At the DFT (r2SCAN) level, Sc₇Au₂Te₂ in Imm2, No. 44 shows a lightness in the CIE L*a*b* color space of 71, an a* of 3, a b* of 8 and a chroma C* of 8.